First-principles data

a 5-atom Re cluster on Mo(110) (lowest form found, unreacted with the surface) was studied in r2SCAN+rVV10 (remark: this method missed its lab check), where its binding energy per atom against isolated adatoms (positive if bound) equals 0.37 eV, its energy to detach one atom as an isolated adatom equals 0.47 eV, its energy per atom relative to the bulk metal equals 1.08 eV, its binding energy per atom against free atoms (positive if bound) equals 6.88 eV and its energy to split into adsorbed clusters of 3 and 2 atoms equals 1.12 eV.
An In atom (bonded to 5 O at 2.09 to 2.19 Å) in amorphous indium-gallium oxide (1:1 In:Ga) (defect-free, melt-quenched sample 7) was studied in r²SCAN (remark: such values missed their lab check, which had only other elements; a learned potential made the glass), where its quadrupole coupling C_Q of ¹¹⁵In equals 240 MHz and its field-gradient asymmetry η equals 0.80.
the reaction Ni(CH3CH(CH3)NC(CH3)NC(CH3)CH3)(iPr-amd)* → Ni(iPr-amd)* + CH3CH(CH3)NC(CH3)NC(CH3)CH3* on Al-terminated NiAl(100) (iPr-amd: N,N'-diisopropylacetamidinate) was studied in harmonic transition-state theory on optB88-vdW//rev-vdW-DF2 (remark: the same calculation in rev-vdW-DF2 missed its lab check on barriers; only an estimate, as no saddle converged), where its log10 of the forward rate constant in s⁻¹ (200 °C) equals 6.0, its log10 of the forward rate constant in s⁻¹ (300 °C) equals 7.2, its log10 of the forward rate constant in s⁻¹ (400 °C) equals 8.1 and its log10 of the backward rate constant in s⁻¹ (300 °C, per site at unit coverages) equals -4.7.
the [Ru(C3H2O4)2(OH)(H2O)]²⁻ anion in water (octahedral, doublet, ligand bound by 4 carboxyl O; ligand, in any protonation state: malonate) was studied in B3LYP-D4/C-PCM with no outer waters, where its O-H bond length of the most positive H equals 0.972 Å, its zero-point energy equals 389.6 kJ/mol and its coordination number of Ru equals 6.
Within r²SCAN, As substituting for Si at the coincidence interface of B20 CoSi(001) with Ti(0001) (most stable site, one solute atom per 1.15 nm², matched at 6:15 surface cells, rotated by 0°, Ti strained by 3.4% and -0.5%) (remark: an idealized interface, with no sites tried inside the Ti; the partner has distorted; r2SCAN probably overstates its magnetism; a lower structure may exist; a lower, rearranged form isn't counted; may not be fully relaxed; the host has moments that may be an artifact; the interface was relaxed in a higher electronic state) is found to have a shortest As-Co distance from the solute of 2.40 Å, a shortest As-Ti distance from the solute of 2.51 Å, a shortest As-Si distance from the solute of 2.75 Å and a Voronoi volume of the As solute of 13.1 Å³.
an O vacancy with 2 La in place of 2 Hf beside it near the interface of amorphous HfO2 on amorphous SiO2 (2.7 Å into the amorphous HfO2 from interface 1) was studied in TASK (remark: one site in one model; the glass itself may hold the carrier; includes a wider rearrangement of the stack; involves a charge at which the stack's own anions bond to each other; the same calculation in HSE06 missed its lab check), where its transition level above valence band of amorphous HfO2 (+2/0) equals 0.49 eV.
Within rev-vdW-DF2, the transition state of oxygen in-diffusion at the (111) surface of platinum (10.6 O nm⁻² adsorbed layer with 5 atoms per cell, most weakly bound atom, between its lowest-energy site at depth 0 to 2.15 Å and that at depth 2.15 to 4.3 Å, other atoms of the layer left on the surface) (remark: the layer reconstructs the surface, and other reconstructions may be lower; the saddle leads to a state with a displaced host atom) is found to have a vibrational frequency of O in the fixed host (lower of two modes across the path) of 345 cm⁻¹ and a vibrational frequency of O in the fixed host (higher of two modes across the path) of 478 cm⁻¹.
Al on Hf's site next to Sc on Hf's site in monoclinic HfO2 [P21/c] (charge -1, spin 1/2, about C1 symmetry, nucleus: Hf with 7 O at 2.03 to 2.29 Å, 2.12 Å from the atom with the most spin) was studied in DD-PBE0 on HSE06 geometries (remark: this charge is never the stable one; the isotropic part lacks core polarization), where its isotropic ¹⁷⁷Hf hyperfine coupling a equals -22.5 MHz and its axial ¹⁷⁷Hf hyperfine coupling b (A∥ = a + 2b) equals 0.74 MHz.
Within HSE06 (partly with r2SCAN force constants) + T-matrix, Mn on C's site in 4H-SiC (4H polytype, quasi-cubic (k) C site, charge +1, 2 unpaired electrons, Mn relaxed off the site, like an interstitial beside a vacancy) (remark: not checked against measurements; the defect's scattering is probably a little low; a charged defect's resonance can depend on the cell's size; leaves out scattering by the defect's spin or reorientation; from a small supercell, whose images affect the defect strongly) is found to have a lowest resonant phonon-scattering frequency (sharp or broad, from the scattering phase shifts) of 4.7 THz.
Within LAK on r2SCAN geometries, an O atom (bonded to 3 In and 1 Ga; 2.75 Å from the defect) at an O vacancy with one H 2.3 Å away (charge -1; as H on metal; the missing O was bonded to 2 In and 2 Zn; the metals nearest to the vacant site are Zn at 1.6 Å, In at 1.8 Å, Zn at 1.9 Å, In at 2.3 Å and Ga at 3.4 Å) in amorphous phase of InGaZnO4 (270 K/ps quench) (remark: such values missed their lab check; a learned potential made the glass; it may ionize in a larger cell; metals trap two of the electrons, and in HSE06 such forms are almost never as stable as charge +1) is found to have a quadrupole coupling C_Q of ¹⁷O of 2.86 MHz.
subsurface interstitial O under the Si/Ti-terminated TiSi(210) surface (axes b < c < a, 1.0 O atoms/nm², most stable site 2.15 to 4.3 Å deep) was studied in BEEF-vdW on rescaled rev-vdW-DF2 geometries (remark: the same calculation in rev-vdW-DF2 missed its lab check on pure metals), where its absorption energy (O taken from gaseous H2O minus H2, negative if exothermic) equals 0.90 eV and its energy relative to O on the surface equals 2.40 eV.
Ag on In's site in zinc-blende InP [F-43m] (in its lowest form at each charge) was studied in HSE06, where its transition level above valence band (0/-1) equals 0.32 eV, its pressure coefficient of the transition level's height above the valence band (0/-1) equals -1 meV/GPa and its pressure coefficient of the transition level's depth below the conduction band (0/-1) equals 89 meV/GPa.